Crystal & Symmetry & Method & Result \\
\hline
orthorhombic YNiC2 & Amm2, no. 38 & GGA-PBE & atomic volume 12.3 Å^3/atom \\
cubic ErYAgCd & F-43m, no. 216 & PET-OMat-S (machine-learned potential) & frequency of the lowest Γ-point optical mode (negative values denote imaginary frequencies) 64.84 cm^-1 \\